Simulation summary

Crystal & Functional & Remark & log10(k∞,max/s⁻¹) at 200 °C & log10(k∞,max/s⁻¹) at 300 °C & log10(k∞,max/s⁻¹) at 400 °C \\
\hline
the gas-phase reaction Si(NMe2)3(OtBu) → Si(NMe2)2(OtBu) + NMe2 & a collision-limit estimate on r2SCAN-D4//PBE0-D3(BJ) & not checked against measurements & -20.5 & -13.3 & -8.3 \\
gas-phase reaction AlCl2(OPh) → AlCl2 + OPh & a collision-limit estimate on ωB97M-V//PBE0-D3(BJ) & not checked against measurements & -25.9 & -18.0 & -12.5 \\